- w-AlN, substitutional S impurity at the N site neighboring a substitutional Ca impurity at the Al site, charge 0, atom: Ca with 4 N at 2.17 to 2.52 Å and 1 S at 2.47 Å, part of the defect: PBEsol ΔSCF on r2SCAN geometries (remark: such values missed their lab check, which had only other elements) Ca 2p core-level binding energy shift relative to substitutional Ca on the Al site in charge state -1 0.24 eV
- monoclinic HfO2 (space group P21/c), Ca on Hf's site next to S on O's site, charge +2, on the O site with 3 Hf at 2.04 to 2.14 Å, atom: Ca with 6 O at 2.13 to 2.34 Å and 1 S at 2.82 Å, part of the defect: r2SCAN ΔSCF (remark: such values missed their lab check, which had only other elements) Ca 2p core-level binding energy shift relative to substitutional Ca on the Hf site in charge state -2 1.79 eV, Ca 2p BE shift due to initial-state effects, relative to the Ca-on-Hf defect at q = -2 1.85 eV, final-state component of the Ca 2p CLS (vs. Ca_Hf with q = -2) -0.06 eV